tantalum cluster containing 6 atoms, supported on rhodium(111), minimum-energy configuration found, non-reacted with the surface
functional: r²SCAN+rVV10
remark: this method missed its lab check; a larger cell may hold a lower, longer shape; the program warned about an electronic state; the slab's magnetism may be an artefact
detachment energy of one atom to an isolated adatom: -0.01 eV

4-atom Pd cluster on clean Si(100), p(2×2) asymmetric-dimer reconstruction, minimum-energy configuration found, non-reacted with the surface
functional: rev-vdW-DF2
remark: the same calculation in r2SCAN+rVV10 missed its lab check; an atom lies within the surface; may include a change of the surface itself; includes the cost of raising sunken adatoms to the surface; the intact adatom is only metastable; rests on an intact structure that is metastable against reacting with the surface; the flat form isn't level
detachment energy of one atom to an isolated adatom: 0.41 eV

Mg_4 on clean rutile TiO2(110), minimum-energy configuration found, non-reacted with the surface
functional: rev-vdW-DF2
remark: the same calculation in r2SCAN+rVV10 missed its lab check; the program warned about an electronic state; depends on the slab's thickness
detachment energy of one atom to an isolated adatom: -0.46 eV

a 4-atom Fe cluster on hydroxylated monoclinic HfO2(-111), with 2.3 terminal OH and 2.3 bridging OH per nm², lowest form found, unreacted with the surface
functional: r²SCAN+rVV10
remark: this method missed its lab check; may include a change of the surface itself; rests on an intact structure that is metastable against reacting with the surface
detachment energy of one atom to an isolated adatom: 0.99 eV

titanium cluster containing 3 atoms, supported on platinum(111), minimum-energy configuration found, non-reacted with the surface
functional: r²SCAN+rVV10
remark: this method missed its lab check; includes a reaction with the surface; rests on an intact structure that is metastable against reacting with the surface; the program warned about an electronic state
detachment energy of one atom to an isolated adatom: -2.77 eV

a 3-atom Ag cluster on β-Si3N4(10-10) with 4.5 NH2 and 4.5 NH per nm², lowest form found, unreacted with the surface
functional: PBEsol
remark: the same calculation in r2SCAN+rVV10 missed its lab check; may include a change of the surface itself
detachment energy of one atom to an isolated adatom: 1.11 eV

cluster of 3 Zn atoms on α-cristobalite SiO2(101) terminated by 2.4 OSi(CH3)3 and 2.4 OH groups per square nanometer, minimum-energy configuration found, non-reacted with the surface
functional: rev-vdW-DF2
remark: the same calculation in r2SCAN+rVV10 missed its lab check; an atom lies within the surface; may include a change of the surface itself; includes the cost of raising sunken adatoms to the surface
detachment energy of one atom to an isolated adatom: 0.13 eV